Simulation summary

Task: estimate the r2SCAN+rVV10 result for the reaction F* + Hf(NEtMe)4 → NEtMe* + HfF(NEtMe)3 (Hf(NEtMe)4 = tetrakis(ethylmethylamido)hafnium) on amorphous HfO2 surface with 6.7 F atoms per nm² (1.19 nm² supercell) (remark: one patch of a glass that a learned potential made; the slab has a lower form).
Answer: length of the new N-Hf bond in the product 2.01 Å